With r2SCAN+rVV10, we obtain for a Pca2_1 HfO2 (001) slab in vacuum (3 cation layers) (polarized along c, with OH⁻ and H⁺ bound to the positive and negative surfaces respectively, each at a coverage of 1 per 26 Å²) (remark: not checked against measurements) an average bond length in cation layer 1 from the positive polar surface of 2.077 Å, an average bond length in cation layer 2 from the positive polar surface of 2.130 Å and an average bond length in cation layer 3 from the positive polar surface of 2.096 Å.

With r2SCAN+rVV10, we obtain for a free-standing (111) film of 5 cation layers cut from polar orthorhombic (Pca21) Hf0.5Zr0.5O2 (polar axis c, Hf and Zr in alternate planes, with 5 H2O taken up on each face per 45 Å² cell) (remark: not checked against measurements) an average bond length in cation layer 1 from the positive polar surface of 2.129 Å, an average bond length in cation layer 2 from the positive polar surface of 2.130 Å, an average bond length in cation layer 3 from the positive polar surface of 2.130 Å, an average bond length in cation layer 4 from the positive polar surface of 2.129 Å and an average bond length in cation layer 5 from the positive polar surface of 2.135 Å.